Simulation summary

| compound | space group | functional | near-Fermi-level density of states (DOS, window half-width ≈ 0.2 eV) [states/eV per atom] |
|---|---|---|---|
| Au8WTa | Cmmm, orthorhombic | LDA | 0.448 |